| Crystal | System | Theory | q<sub>IAO</sub>(Hg) [e] | IAO charge of oxalate [e] | Average H2O ligand charge (IAO) [e] | net atomic charge of the most positive H from IAO population analysis [e] |
|---|---|---|---|---|---|---|
| aqueous [Hg(C2HO4)(H2O)5]⁺ | octahedral, singlet, ligand bound by 1 carboxyl O, protonated at carboxyl O; ligand, in any protonation state: oxalate | ωB97M-V/SMD//B3LYP-D4 with no outer waters | 1.51 | -0.80 | 0.06 | 0.434 |